First-principles data

Q: What does BEEF-vdW give for a thin film exposing the (10-10) face of As2In2Mg (around 10 Å in thickness, indices relative to the ordered structure's axes, outermost In exchanged for Tl)?
A: The vacuum work function is 4.57 eV.

Q: What does r2SCAN+SOC give for a (1 1 0)-oriented surface of AlCu2Ta (P4mm, #99) (4.0 Å thick film)?
A: The vacuum work function is 4.39 eV.

Task: estimate the HSE06 hybrid DFT result for the (100) surface of Ta10W (C2/m) (5.8 Å film).
Answer: vacuum work function 3.52 eV

Task: estimate the r2SCAN+rVV10 result for a (1 0 1)-oriented surface of Ni4Rh5 (I4/mmm, #139) (13.2 Å thick film).
Answer: vacuum work function 4.80 eV

Task: estimate the DFT (PBEsol) result for a thin film exposing the (100) face of MoV6 (thickness ≈ 9 Å, indexed as {332} in the underlying cubic cell).
Answer: vacuum work function 3.98 eV

Task: estimate the r2SCAN meta-GGA result for a (0 1 0)-oriented surface of AlGa3Pt2Sc2 (Cm, #8) (6.3 Å thick film).
Answer: vacuum work function 4.39 eV

Task: estimate the WC result for a (1 1 0)-oriented surface of Au4BiPd5 (P4/mmm, #123) (4.7 Å thick film).
Answer: vacuum work function 5.06 eV

Task: estimate the HSE06 hybrid DFT result for a (0 0 1)-oriented surface of IrRu5Ti6 (Immm, #71) (19.4 Å thick film).
Answer: vacuum work function 4.55 eV

Task: estimate the vdW-DF3-opt1 result for a thin film exposing the (010) face of AgLa2Si (around 9 Å in thickness, indices relative to the ordered structure's axes, outermost Ag exchanged for Au).
Answer: vacuum work function 3.13 eV

Task: estimate the HSE06 hybrid DFT result for the (10-10) surface of Sc2TiZn6 (P6/mmm) (12.8 Å film).
Answer: vacuum work function 4.25 eV

Q: What does HSE03 give for a (1 1 0)-oriented surface of Hf3NZr6 (Cmc2_1, #36) (8.3 Å thick film)?
A: The vacuum work function is 3.56 eV.

Q: What does DFT (PBEsol) give for a (1 0 0)-oriented surface of GaNbZr (P4/nmm, #129) (3.8 Å thick film)?
A: The vacuum work function is 3.92 eV.

Task: estimate the HSE12s result for a (10-10)-oriented surface of AlLa2Pd6 (P-3m1, #164) (19.8 Å thick film).
Answer: vacuum work function 3.14 eV

Q: What does MVS give for a (0001)-oriented surface of Pd3V (P6_3/mmc, #194) (4.4 Å thick film)?
A: The vacuum work function is 4.83 eV.

Task: estimate the v2-sregTM result for a (0 1 0)-oriented surface of Ge2HfZr (Pmc2_1, #26) (16.0 Å thick film).
Answer: vacuum work function 3.88 eV

Q: What does DFT (PBEsol) give for a (0 0 1)-oriented surface of AsBiRu (P2_1/c, #14) (9.0 Å thick film)?
A: The vacuum work function is 4.55 eV.

Q: What does WC give for a (110) film of TiRu2Si (about 15 Å thick, with Ge for the outermost Si)?
A: The vacuum work function is 4.15 eV.

Q: What does r2SCAN meta-GGA give for a (1 0 1)-oriented surface of Au5GeZn4 (P4/mmm, #123) (12.5 Å thick film)?
A: The vacuum work function is 4.50 eV.

Q: What does DFT (PBEsol) give for the (110) surface of Cr3CAs (Cmcm) (8.4 Å film) (remark: not the ground state; doubtful)?
A: The vacuum work function is 4.19 eV.

Q: What does r2SCAN meta-GGA give for a (1 1 0)-oriented surface of Au2GaSb (I-42d, #122) (9.6 Å thick film) (remark: doubtful: the cell's symmetry or starting geometry may have kept it from a lower structure)?
A: The vacuum work function is 4.70 eV.

Task: estimate the r2SCAN+SOC result for the (110) surface of Pd2B (Pnnm) (6.9 Å film).
Answer: vacuum work function 4.36 eV

Q: What does DFT (PBEsol) give for a (001) film of Sc3Ir2Ga4 (about 14 Å thick (on the ordered crystal's own axes), with Zn for the outermost Ga)?
A: The vacuum work function is 3.92 eV.

Task: estimate the vdW-DF-C09 result for a (10-10)-oriented surface of CaPd2Sn (P6_3/mmc, #194) (11.8 Å thick film).
Answer: vacuum work function 3.30 eV

Q: What does r2SCAN meta-GGA give for the (110) surface of ScAu2Zn (Fm-3m) (9.2 Å film)?
A: The vacuum work function is 4.06 eV.